First-principles data

Task: estimate the DFT-r2SCAN result for fluoborite (Mg$_3$(BO$_3$)F$_3$) (300 K).
Answer: median free path (heat carriers) 24 nm, median speed (heat carriers) 3.9 km/s and median lifetime (heat carriers) 6.0 ps

Task: estimate the DFT-r2SCAN result for BaBOF$_3$ [P2$_1$/c].
Answer: static dielectric constant 8.8

Task: estimate the r2SCAN+SOC result for Ca$_4$Sb$_2$Te [I$\bar{4}$2d].
Answer: undoped carriers of each sign (900 K) 3.5e+16 per cm³

Task: estimate the HSE06+SOC result for n-type carriers in Sr$_2$MgTeO$_6$ [C2/m].
Answer: Seebeck coefficient at 600 K (doping 1e+18 per cm³) -474 μV/K, Seebeck coefficient at 600 K (doping 1e+19 per cm³) -279 μV/K and Seebeck coefficient at 600 K (doping 1e+20 per cm³) -111 μV/K

Q: What does HSE06+SOC give for BaAg$_2$SiSeS$_3$ [P1]?
A: The undoped carriers of each sign (900 K) is 3.1e+14 per cm³.

Task: estimate the DFT-r2SCAN result for schafarzikite-type MgSb$_2$O$_4$ (300 K).
Answer: frequency below which heat is carried in 100 nm grains (50%) 61 cm-1 and frequency below which heat is carried in 100 nm grains (90%) 337 cm-1

Task: estimate the DFT-r2SCAN result for Cu$_2$NiSiS$_4$ [Fmm2] (600 K).
Answer: frequency below which heat is carried (50%) 44 cm-1 and frequency below which heat is carried (90%) 82 cm-1

Q: What does r2SCAN+rVV10 give for BaSr$_2$As$_2$ [P$\bar{3}$m1]?
A: The highest phonon frequency is 198 cm-1, the highest longitudinal phonon frequency at gamma is 198 cm-1, the mean phonon frequency is 107 cm-1, the Debye temperature of the mean phonon frequency is 205 K, the widest phonon gap is 0 cm-1 and the zero point energy is 19.9 meV/atom.